Calculated properties

[r²SCAN+rVV10] hydroxyl-covered monoclinic HfO₂(1̄11) with OH densities of 2.3 nm⁻² (terminal) and 2.3 nm⁻² (bridging), O atom (in C6H15O3Ti; bonded to C and Ti) of the adsorbed product of the step O-Ti(OiPr)3* + H2O → O-Ti(OH)(OiPr)2* + iPrOH (earlier: Ti(OiPr)4 binds at O-H and loses OiPr as iPrOH), coverage 0.76 per nm² (remark: the product may have lower forms): bond distance R(O–C) = 1.41 Å, bond distance R(O–Ti) = 1.80 Å, height along the surface normal, measured from the adsorbate-free slab's topmost heavy atom = 2.4 Å